| crystal | symmetry | theory | a [Å] | c-axis lattice parameter [Å] |
|---|---|---|---|---|
| tetragonal NbTi2Ge2 | P4/mbm | r2SCAN | 6.817 | 3.476 |